formula; space group; theory; volume [Å³ per atom]
intermetallic IrPt; Pm-3m, #221; PET-OMat-S (machine-learned potential); 15.4
intermetallic Co₂CuAl; P-6m2, #187; GGA-PBE; 11.9